- wurtzite aluminium nitride, point defect Sr<sub>Al</sub>, charge +2, spin 3/2, about Cs symmetry, nucleus: N with 4 Al at 1.85 to 1.91 Å, 2.78 Å from the atom with the most spin, mean of 2 alike: DFT-HSE06 (remark: the ground state is unsure) principal ¹⁴N hyperfine value (smallest in size) 0.22 MHz, principal ¹⁴N hyperfine value (middle in size) 0.26 MHz, principal ¹⁴N hyperfine value (largest in size) 3.63 MHz, core-polarization part of the isotropic ¹⁴N hyperfine coupling -1.08 MHz
- wurtzite GaN (P63mc), Fe on Ga's site next to Sn on Ga's site, charge 0, spin 2, about Cs symmetry, nucleus: N with 2 Ga at 1.92 Å, 1 Sn at 2.00 Å and 1 Fe at 2.10 Å, 2.1 Å from the atom with the most spin: DFT-HSE06 principal ¹⁴N hyperfine value (smallest in size) 3.41 MHz, principal ¹⁴N hyperfine value (middle in size) 3.85 MHz, principal ¹⁴N hyperfine value (largest in size) 5.41 MHz, core-polarization part of the isotropic ¹⁴N hyperfine coupling -0.33 MHz
- h-BN (P63/mmc), Be on B's site next to Si on B's site, at the measured lattice, charge -1, spin 1/2, about C1 symmetry, nucleus: N with 3 B at 1.44 to 1.45 Å, 3.78 Å from the atom with the most spin: DFT-HSE06 (remark: this charge is never the stable one) principal ¹⁴N hyperfine value (smallest in size) 1.97 MHz, principal ¹⁴N hyperfine value (middle in size) 2.03 MHz, principal ¹⁴N hyperfine value (largest in size) 3.23 MHz, core-polarization part of the isotropic ¹⁴N hyperfine coupling -0.24 MHz